Simulation summary

Task: estimate the PBEsol result for a neutral Ni-on-Fe antisite in L12 Ni3Fe in Pm-3m (32-atom cell, Ni-rich).
Answer: defect formation energy 0.0 eV

Q: What does MACE-MPA-0 (machine-learned potential) give for a neutral oxygen-site vacancy (next to 4 Y) in Ru2Y2O7 in Fd-3m (vs. pure elements, 44 atoms/cell)?
A: The defect formation energy is 5.8 eV.

Task: estimate the r²SCAN+D3(BJ) result for a neutral tungsten-site vacancy (site 3 of 3) in W3TaS8 in Pmm2 (simulation box of 24 atoms).
Answer: mean outward shift of the defect site's first shell of neighbours 0.038 Å and largest shift of a host atom 0.103 Å

Q: What does r2SCAN give for a neutral gallium-site vacancy in Al2Ga2SbPAs2 in Fmm2 (simulation box of 32 atoms)?
A: The mean outward shift of the defect site's first shell of neighbours is -0.156 Å and the largest shift of a host atom is 0.482 Å.